crystal	space group	case	functional	ionization energy [eV]
RbMgCl3(10-11) surface	#194	top layer Cl (out of RbCl3), then RbCl, from the bulk band edges	HSE06	7.78